Computed values

* AuIn<sub>2</sub> [Fm-3m, #225]: SOGGA (remark: doubtful) density of states within about 0.4 eV of the Fermi level 0.315 states/eV per atom
* Pd<sub>2</sub>AuSi<sub>4</sub> [R-3m, #166]: HSE06 density of states within about 0.4 eV of the Fermi level 0.268 states/eV per atom
* NbVSb<sub>4</sub> [Cm, #8]: r²SCAN+SOC density of states within about 0.4 eV of the Fermi level 0.308 states/eV per atom
* Cr<sub>4</sub>InGeC<sub>2</sub> [P-6m2, #187], neutral interstitial In, 32-atom cell: r2SCAN (remark: doubtful) density of states within about 0.4 eV of the Fermi level 0.516 states/eV per atom, spin polarisation near the Fermi level 17.22 %, net spin moment of the cell 17.6 μB, largest spin moment on one atom 2.023 μB